Relaxed structures from a DFT study of Co substituting for Si at the (211) twin boundary in C11b WSi2

They can include metastable forms and reference structures, such as a clean host or a free molecule. Learned potentials proposed many of the starting structures, and made any amorphous part.

A slab (CoSi107W54, net moment 1.9 μB), relaxed in r2SCAN with the first 27 atoms held:
162
Lattice="9.3358 3.9674 0 -2.8725 7.9348 0 0 0 38.05" pbc="T T F"
Si 0.029 4.459 16.328
Si 7.211 4.459 16.328
Si 2.183 8.426 16.328
W 5.057 3.091 16.752
W 0.03 7.058 16.752
W 7.212 7.058 16.752
Si 2.868 1.698 17.099
Si 5.023 5.665 17.099
Si 7.177 9.633 17.099
W 0.805 2.892 18.322
Si 3.208 4.113 18.301
Si 0.98 5.388 18.327
Si 8.161 5.387 18.327
W 2.959 6.859 18.322
Si -1.819 8.081 18.301
Si 5.363 8.081 18.301
Si 3.134 9.355 18.327
W 5.113 10.826 18.322
Si 2.838 1.694 19.545
Si 4.993 5.662 19.545
Si 7.147 9.629 19.545
W 5.024 3.082 19.888
W -0.003 7.05 19.888
W 7.179 7.05 19.888
Si 0.002 4.45 20.311
Si 7.183 4.449 20.311
Si 2.156 8.417 20.311
Si 8.415 6.358 6.5
Si 3.376 10.274 6.499
Si 1.276 6.318 6.613
W 6.455 4.819 7.057
W -0.733 4.857 7.069
W 1.423 8.767 7.061
Co -0.832 7.45 7.284
Si 4.285 3.485 7.42
Si 6.42 7.468 7.414
Si 2.153 1.949 7.817
Si 4.342 5.98 7.842
Si 6.492 9.979 7.847
W 2.171 4.61 8.345
W -0.025 0.671 8.359
W 4.322 8.602 8.372
Si 0.03 3.205 8.735
Si 7.198 3.2 8.738
Si 2.205 7.172 8.755
Si -0.009 5.8 9.253
Si 7.192 5.777 9.273
Si 2.153 9.741 9.274
W 5.034 4.363 9.784
W 0.023 8.321 9.781
W 7.192 8.332 9.788
Si 2.881 2.945 10.197
Si -2.136 6.932 10.178
Si 5.039 6.927 10.198
Si 0.73 1.535 10.646
Si 2.88 5.498 10.649
Si 5.043 9.477 10.651
W 0.738 4.108 11.15
W 7.913 4.107 11.161
W 2.89 8.07 11.156
Si 5.766 2.703 11.622
Si 0.74 6.669 11.62
Si 7.923 6.673 11.623
Si -1.42 5.255 12.084
Si 5.759 5.252 12.091
Si 0.732 9.214 12.086
W 3.606 3.846 12.566
W -1.421 7.816 12.563
W 5.762 7.816 12.567
Si 1.461 2.45 13.046
Si 3.616 6.416 13.047
Si 5.769 10.384 13.047
Si 1.447 4.994 13.471
Si 8.628 4.995 13.472
Si 3.601 8.962 13.473
W -0.698 3.582 13.98
W 6.481 3.58 13.982
W 1.455 7.548 13.981
Si 4.332 2.184 14.457
Si -0.695 6.153 14.457
Si 6.487 6.153 14.458
Si 4.3 4.721 14.889
Si -0.726 8.689 14.887
Si 6.456 8.69 14.888
W 2.158 3.324 15.371
W 4.312 7.292 15.371
W 6.467 11.26 15.37
Si 0.049 1.916 15.87
Si 2.204 5.883 15.87
Si 4.358 9.851 15.871
Si 0.023 1.909 20.77
Si 2.178 5.877 20.77
Si 4.332 9.844 20.77
W 2.13 3.316 21.281
W 4.285 7.284 21.281
W 6.439 11.251 21.281
Si 4.271 4.712 21.751
Si -0.756 8.68 21.751
Si 6.426 8.68 21.751
Si 4.303 2.175 22.184
Si -0.724 6.143 22.184
Si 6.457 6.143 22.184
W -0.732 3.571 22.658
W 6.45 3.571 22.658
W 1.423 7.538 22.658
Si 1.416 4.988 23.168
Si 8.597 4.988 23.168
Si 3.57 8.956 23.168
Si 1.432 2.443 23.59
Si 3.587 6.41 23.59
Si 5.741 10.378 23.59
W 3.581 3.841 24.089
W -1.446 7.808 24.089
W 5.736 7.808 24.089
Si -1.45 5.238 24.562
Si 5.731 5.238 24.562
Si 0.704 9.206 24.562
Si 5.732 2.698 25.029
Si 0.705 6.665 25.029
Si 7.887 6.665 25.029
W 0.703 4.099 25.479
W 7.884 4.099 25.479
W 2.857 8.066 25.48
Si 0.707 1.535 25.963
Si 2.862 5.502 25.962
Si 5.016 9.47 25.963
Si 2.864 2.951 26.435
Si -2.163 6.919 26.435
Si 5.018 6.919 26.435
W 5.016 4.354 26.901
W -0.01 8.322 26.901
W 7.171 8.322 26.901
Si -0.019 5.752 27.41
Si 7.162 5.752 27.41
Si 2.135 9.72 27.41
Si -0.02 3.21 27.859
Si 7.162 3.21 27.859
Si 2.135 7.177 27.859
W -0.018 0.646 28.269
W 2.136 4.613 28.269
W 4.291 8.581 28.269
Si 2.127 2.057 28.783
Si 4.281 6.025 28.783
Si 6.436 9.992 28.783
Si 4.306 3.451 29.323
Si -0.721 7.419 29.323
Si 6.46 7.419 29.323
W -0.746 4.877 29.695
W 6.436 4.877 29.695
W 1.409 8.844 29.695
Si -0.727 2.254 30.211
Si 1.428 6.221 30.211
Si 3.582 10.189 30.211
Si 1.37 3.742 30.641
Si 8.551 3.742 30.641
Si 3.524 7.71 30.641
W 1.397 1.1 30.997
W 3.552 5.067 30.997
W 5.706 9.035 30.997
Si 3.358 2.613 31.56
Si -1.669 6.58 31.56
Si 5.513 6.58 31.56

A slab (CoSi107W54, net moment 1.2 μB), relaxed in r2SCAN with the first 27 atoms held:
162
Lattice="9.3358 3.9674 0 -2.8725 7.9348 0 0 0 38.05" pbc="T T F"
Si 0.029 4.459 16.328
Si 7.211 4.459 16.328
Si 2.183 8.426 16.328
W 5.057 3.091 16.752
W 0.03 7.058 16.752
W 7.212 7.058 16.752
Si 2.868 1.698 17.099
Si 5.023 5.665 17.099
Si 7.177 9.633 17.099
W 0.805 2.892 18.322
Si 3.208 4.113 18.301
Si 0.98 5.388 18.327
Si 8.161 5.387 18.327
W 2.959 6.859 18.322
Si -1.819 8.081 18.301
Si 5.363 8.081 18.301
Si 3.134 9.355 18.327
W 5.113 10.826 18.322
Si 2.838 1.694 19.545
Si 4.993 5.662 19.545
Si 7.147 9.629 19.545
W 5.024 3.082 19.888
W -0.003 7.05 19.888
W 7.179 7.05 19.888
Si 0.002 4.45 20.311
Si 7.183 4.449 20.311
Si 2.156 8.417 20.311
Si 1.236 6.333 6.494
Si 8.417 6.332 6.494
Si 3.39 10.3 6.494
W -0.725 4.819 7.056
W 6.457 4.819 7.056
W 1.43 8.787 7.056
Si 4.274 3.494 7.413
Si -0.753 7.462 7.412
Si 6.428 7.462 7.412
Si 2.178 2.005 7.845
Si 4.333 5.973 7.845
Si 6.487 9.94 7.845
W 0.004 0.66 8.36
W 2.159 4.627 8.36
W 4.313 8.595 8.36
Si 0.028 3.202 8.729
Si 7.21 3.203 8.729
Si 2.183 7.17 8.729
Si 0.005 5.776 9.273
Si 7.186 5.776 9.273
Si 2.159 9.743 9.273
W 5.042 4.364 9.783
W 0.015 8.332 9.783
W 7.196 8.332 9.783
Si 2.885 2.96 10.197
Si -2.142 6.928 10.197
Si 5.039 6.928 10.197
Si 0.731 1.537 10.644
Si 2.886 5.504 10.644
Si 5.04 9.472 10.644
W 0.738 4.106 11.154
W 7.919 4.106 11.154
W 2.892 8.074 11.154
Si 5.769 2.704 11.621
Si 0.742 6.672 11.621
Si 7.923 6.672 11.621
Si -1.42 5.253 12.089
Si 5.761 5.253 12.089
Si 0.734 9.22 12.089
W 3.609 3.849 12.566
W -1.418 7.816 12.566
W 5.763 7.816 12.566
Si 1.462 2.45 13.046
Si 3.617 6.418 13.046
Si 5.771 10.385 13.046
Si 1.448 4.995 13.47
Si 8.629 4.995 13.47
Si 3.602 8.963 13.47
W -0.698 3.582 13.98
W 6.483 3.582 13.981
W 1.456 7.549 13.981
Si 4.333 2.186 14.457
Si -0.694 6.153 14.457
Si 6.487 6.153 14.457
Si 4.301 4.723 14.888
Si -0.726 8.69 14.888
Si 6.455 8.69 14.888
W 2.158 3.326 15.371
W 4.313 7.293 15.371
W 6.467 11.26 15.371
Si 0.05 1.916 15.87
Si 2.204 5.884 15.87
Si 4.359 9.851 15.87
Si 0.023 1.909 20.769
Si 2.178 5.877 20.77
Si 4.331 9.844 20.771
W 2.13 3.317 21.279
W 4.285 7.284 21.28
W 6.439 11.252 21.28
Si 4.271 4.713 21.751
Si -0.755 8.68 21.751
Si 6.426 8.68 21.75
Si 4.303 2.175 22.185
Si -0.723 6.143 22.185
Si 6.457 6.143 22.184
W -0.732 3.571 22.656
W 6.45 3.571 22.658
W 1.423 7.538 22.657
Si 1.417 4.989 23.169
Si 8.597 4.989 23.168
Si 3.568 8.954 23.172
Si 1.432 2.443 23.589
Si 3.586 6.409 23.59
Si 5.741 10.377 23.589
W 3.58 3.841 24.087
W -1.446 7.807 24.087
W 5.736 7.807 24.086
Si -1.449 5.239 24.561
Si 5.73 5.239 24.561
Si 0.704 9.206 24.559
Si 5.731 2.697 25.029
Si 0.709 6.665 25.033
Si 7.886 6.666 25.028
W 0.7 4.098 25.476
W 7.885 4.098 25.478
W 2.856 8.066 25.481
Si 0.708 1.534 25.962
Si 2.857 5.506 25.969
Si 5.013 9.469 25.96
Si 2.862 2.951 26.435
Si -2.162 6.917 26.437
Si 5.011 6.918 26.431
W 5.02 4.352 26.895
W -0.011 8.322 26.889
W 7.164 8.319 26.897
Si -0.007 5.759 27.423
Si 7.165 5.753 27.401
Si 2.133 9.711 27.403
Si -0.015 3.211 27.858
Si 7.161 3.206 27.857
Si 2.106 7.152 27.937
W -0.019 0.646 28.273
W 2.151 4.602 28.256
W 4.293 8.581 28.268
Si 2.128 2.063 28.784
Si 4.268 6.029 28.763
Si 6.432 9.994 28.786
Si 4.321 3.44 29.313
Si -0.683 7.413 29.333
Si 6.461 7.417 29.303
W -0.756 4.887 29.683
W 6.434 4.875 29.686
W 1.398 8.856 29.7
Si -0.736 2.259 30.209
Si 3.588 10.182 30.224
Co 1.364 6.263 30.446
Si 8.561 3.737 30.642
Si 1.344 3.782 30.625
Si 3.488 7.683 30.625
W 1.385 1.113 31
W 3.511 5.1 30.959
W 5.703 9.026 30.995
Si 3.362 2.628 31.538
Si -1.612 6.569 31.534
Si 5.534 6.552 31.508

A slab (CoSi107W54, net moment 1.7 μB), relaxed in r2SCAN with the first 27 atoms held:
162
Lattice="9.3358 3.9674 0 -2.8725 7.9348 0 0 0 38.05" pbc="T T F"
Si 0.029 4.459 16.328
Si 7.211 4.459 16.328
Si 2.183 8.426 16.328
W 5.057 3.091 16.752
W 0.03 7.058 16.752
W 7.212 7.058 16.752
Si 2.868 1.698 17.099
Si 5.023 5.665 17.099
Si 7.177 9.633 17.099
W 0.805 2.892 18.322
Si 3.208 4.113 18.301
Si 0.98 5.388 18.327
Si 8.161 5.387 18.327
W 2.959 6.859 18.322
Si -1.819 8.081 18.301
Si 5.363 8.081 18.301
Si 3.134 9.355 18.327
W 5.113 10.826 18.322
Si 2.838 1.694 19.545
Si 4.993 5.662 19.545
Si 7.147 9.629 19.545
W 5.024 3.082 19.888
W -0.003 7.05 19.888
W 7.179 7.05 19.888
Si 0.002 4.45 20.311
Si 7.183 4.449 20.311
Si 2.156 8.417 20.311
Si 1.235 6.332 6.494
Si 8.417 6.332 6.493
Si 3.39 10.3 6.494
W -0.725 4.819 7.056
W 6.457 4.819 7.056
W 1.43 8.786 7.056
Si 4.274 3.494 7.412
Si -0.753 7.461 7.412
Si 6.428 7.461 7.412
Si 2.178 2.005 7.845
Si 4.333 5.972 7.845
Si 6.487 9.94 7.845
W 0.004 0.66 8.36
W 2.159 4.627 8.36
W 4.313 8.594 8.36
Si 0.028 3.202 8.729
Si 7.21 3.202 8.729
Si 2.183 7.17 8.729
Si 0.005 5.776 9.273
Si 7.186 5.776 9.273
Si 2.159 9.743 9.273
W 5.042 4.364 9.783
W 0.015 8.332 9.783
W 7.196 8.332 9.783
Si 2.885 2.96 10.197
Si -2.142 6.927 10.197
Si 5.039 6.927 10.197
Si 0.731 1.537 10.644
Si 2.886 5.504 10.644
Si 5.04 9.472 10.644
W 0.737 4.106 11.154
W 7.919 4.106 11.154
W 2.892 8.073 11.154
Si 5.769 2.704 11.621
Si 0.742 6.671 11.621
Si 7.923 6.671 11.621
Si -1.42 5.253 12.089
Si 5.761 5.253 12.089
Si 0.734 9.22 12.089
W 3.609 3.848 12.566
W -1.418 7.816 12.566
W 5.763 7.816 12.566
Si 1.462 2.45 13.046
Si 3.617 6.417 13.046
Si 5.771 10.385 13.046
Si 1.448 4.995 13.47
Si 8.629 4.995 13.47
Si 3.602 8.962 13.47
W -0.699 3.582 13.981
W 6.483 3.582 13.98
W 1.456 7.549 13.981
Si 4.333 2.186 14.457
Si -0.694 6.153 14.457
Si 6.487 6.153 14.457
Si 4.301 4.723 14.888
Si -0.726 8.69 14.888
Si 6.455 8.69 14.888
W 2.158 3.325 15.371
W 4.313 7.293 15.371
W 6.467 11.26 15.371
Si 0.05 1.916 15.87
Si 2.204 5.884 15.87
Si 4.358 9.851 15.87
Si 0.023 1.909 20.77
Si 2.177 5.876 20.769
Si 4.332 9.844 20.77
W 2.13 3.316 21.281
W 4.284 7.284 21.28
W 6.439 11.251 21.281
Si 4.271 4.712 21.749
Si -0.756 8.68 21.753
Si 6.426 8.68 21.75
Si 4.303 2.175 22.185
Si -0.725 6.142 22.186
Si 6.458 6.142 22.184
W -0.733 3.57 22.658
W 6.451 3.571 22.659
W 1.422 7.537 22.659
Si 1.415 4.986 23.167
Si 8.598 4.986 23.169
Si 3.569 8.955 23.168
Si 1.429 2.444 23.594
Si 3.586 6.409 23.588
Si 5.743 10.377 23.591
W 3.581 3.841 24.085
W -1.447 7.807 24.086
W 5.734 7.807 24.087
Si -1.452 5.239 24.564
Si 5.732 5.238 24.559
Si 0.703 9.204 24.56
Si 5.734 2.697 25.027
Si 0.704 6.66 25.029
Si 7.887 6.662 25.022
W 0.701 4.096 25.484
W 7.886 4.099 25.486
W 2.857 8.067 25.476
Si 0.709 1.528 25.969
Si 2.859 5.504 25.959
Si 5.017 9.468 25.963
Si 2.866 2.95 26.426
Si 5.013 6.918 26.431
Si -2.151 6.915 26.455
W 5.017 4.354 26.892
W -0.004 8.319 26.89
W 7.163 8.315 26.89
Si 7.155 5.751 27.4
Si 2.135 9.724 27.407
Si -0.037 5.777 27.454
Si -0.026 3.209 27.852
Si 7.166 3.201 27.86
Si 2.117 7.179 27.859
W -0.019 0.638 28.289
W 2.145 4.601 28.262
W 4.284 8.58 28.272
Si 2.141 2.022 28.74
Si 4.282 6.022 28.772
Si 6.476 10.005 28.791
Si 4.32 3.459 29.331
Si 6.448 7.406 29.305
Co -0.696 7.305 29.427
W -0.759 4.843 29.712
W 6.446 4.878 29.683
W 1.414 8.865 29.71
Si 1.417 6.242 30.143
Si -0.719 2.256 30.224
Si 3.582 10.188 30.23
Si 1.376 3.74 30.624
Si 8.533 3.751 30.631
Si 3.528 7.708 30.63
W 1.454 1.077 30.927
W 3.524 5.079 30.986
W 5.713 9.009 30.992
Si 5.517 6.553 31.528
Si 3.347 2.633 31.571
Si -1.729 6.601 31.57

A slab (CoSi107W54, net moment 2 μB), relaxed in r2SCAN with the first 27 atoms held:
162
Lattice="9.3358 3.9674 0 -2.8725 7.9348 0 0 0 38.05" pbc="T T F"
Si 0.029 4.459 16.328
Si 7.211 4.459 16.328
Si 2.183 8.426 16.328
W 5.057 3.091 16.752
W 0.03 7.058 16.752
W 7.212 7.058 16.752
Si 2.868 1.698 17.099
Si 5.023 5.665 17.099
Si 7.177 9.633 17.099
W 0.805 2.892 18.322
Si 3.208 4.113 18.301
Si 0.98 5.388 18.327
Si 8.161 5.387 18.327
W 2.959 6.859 18.322
Si -1.819 8.081 18.301
Si 5.363 8.081 18.301
Si 3.134 9.355 18.327
W 5.113 10.826 18.322
Si 2.838 1.694 19.545
Si 4.993 5.662 19.545
Si 7.147 9.629 19.545
W 5.024 3.082 19.888
W -0.003 7.05 19.888
W 7.179 7.05 19.888
Si 0.002 4.45 20.311
Si 7.183 4.449 20.311
Si 2.156 8.417 20.311
Si 1.235 6.332 6.494
Si 8.416 6.332 6.494
Si 3.39 10.3 6.494
W -0.725 4.819 7.056
W 6.456 4.819 7.056
W 1.429 8.787 7.056
Si 4.274 3.494 7.413
Si -0.753 7.462 7.413
Si 6.428 7.462 7.413
Si 2.178 2.005 7.845
Si 4.332 5.973 7.845
Si 6.487 9.94 7.845
W 0.004 0.66 8.36
W 2.158 4.627 8.36
W 4.313 8.595 8.36
Si 0.028 3.203 8.729
Si 7.209 3.203 8.729
Si 2.182 7.17 8.729
Si 0.005 5.776 9.273
Si 7.186 5.776 9.273
Si 2.159 9.743 9.273
W 5.041 4.364 9.783
W 0.014 8.332 9.783
W 7.196 8.332 9.783
Si 2.884 2.96 10.197
Si -2.143 6.928 10.197
Si 5.039 6.928 10.197
Si 0.731 1.537 10.644
Si 2.886 5.504 10.644
Si 5.04 9.472 10.644
W 0.737 4.106 11.154
W 7.919 4.106 11.154
W 2.892 8.074 11.154
Si 5.769 2.704 11.621
Si 0.742 6.672 11.621
Si 7.923 6.672 11.621
Si -1.421 5.253 12.089
Si 5.761 5.253 12.089
Si 0.734 9.22 12.089
W 3.608 3.849 12.566
W -1.419 7.816 12.566
W 5.763 7.816 12.566
Si 1.462 2.45 13.046
Si 3.616 6.418 13.046
Si 5.771 10.385 13.046
Si 1.448 4.995 13.47
Si 8.629 4.995 13.47
Si 3.602 8.962 13.47
W -0.699 3.582 13.981
W 6.483 3.582 13.981
W 1.456 7.549 13.981
Si 4.332 2.186 14.457
Si -0.694 6.153 14.457
Si 6.487 6.153 14.457
Si 4.301 4.723 14.888
Si -0.726 8.69 14.888
Si 6.455 8.69 14.888
W 2.158 3.326 15.371
W 4.312 7.293 15.372
W 6.467 11.26 15.371
Si 0.05 1.916 15.87
Si 2.204 5.884 15.87
Si 4.358 9.851 15.87
Si 0.022 1.91 20.771
Si 2.177 5.876 20.769
Si 4.332 9.844 20.769
W 2.129 3.317 21.282
W 4.284 7.284 21.281
W 6.438 11.252 21.282
Si 4.27 4.712 21.75
Si -0.757 8.68 21.75
Si 6.425 8.68 21.751
Si 4.302 2.176 22.184
Si -0.726 6.143 22.184
Si 6.457 6.144 22.184
W -0.733 3.572 22.66
W 6.449 3.571 22.658
W 1.422 7.539 22.658
Si 1.415 4.988 23.168
Si 8.594 4.989 23.17
Si 3.57 8.956 23.166
Si 1.431 2.444 23.589
Si 3.586 6.411 23.588
Si 5.739 10.379 23.591
W 3.582 3.841 24.09
W -1.448 7.809 24.088
W 5.733 7.809 24.09
Si -1.453 5.24 24.563
Si 5.731 5.239 24.555
Si 0.703 9.206 24.558
Si 5.732 2.698 25.026
Si 0.704 6.667 25.025
Si 7.884 6.667 25.032
W 0.7 4.102 25.481
W 7.879 4.101 25.484
W 2.859 8.064 25.482
Si 0.703 1.536 25.962
Si 2.86 5.502 25.96
Si 5.015 9.473 25.966
Si 2.855 2.946 26.428
Si -2.169 6.924 26.435
Si 5.018 6.92 26.432
W 5.021 4.354 26.909
W -0.019 8.324 26.891
W 7.164 8.321 26.906
Si 7.159 5.748 27.415
Si -0.03 5.761 27.401
Si 2.145 9.709 27.402
Si -0.02 3.212 27.861
Si 7.153 3.212 27.887
Si 2.125 7.178 27.86
W -0.028 0.652 28.272
W 2.129 4.612 28.263
W 4.303 8.58 28.279
Si 2.118 2.064 28.809
Si 4.284 6.029 28.782
Si 6.445 9.998 28.78
Si 4.221 3.449 29.194
Si -0.715 7.433 29.32
Si 6.476 7.405 29.335
W -0.755 4.884 29.681
W 1.41 8.824 29.663
W 6.433 4.857 29.767
Si -0.717 2.278 30.209
Si 1.389 6.233 30.205
Si 3.7 10.178 30.274
Si 8.623 3.745 30.644
Si 3.545 7.701 30.636
Si 1.37 3.758 30.685
W 1.401 1.137 30.992
W 3.564 5.106 30.973
W 5.779 9.037 31.015
Co 4.71 2.9 31.306
Si -1.575 6.601 31.556
Si 5.506 6.586 31.607
